3R-WS2, +4.5% biaxial strain in the (0001) plane
functional: r2SCAN+rVV10
strain energy per atom: 64.83 meV/atom
average of the two in-plane principal stresses (tension taken as positive): 12.10 GPa

Ru2CoPtNi2Al6 (I4mm)
functional: SCAN
DOS within ~0.4 eV of E_F: 0.306 states/eV per atom
spin polarization near the Fermi level: 10.88 %
maximum local spin moment: 1.249 Bohr magnetons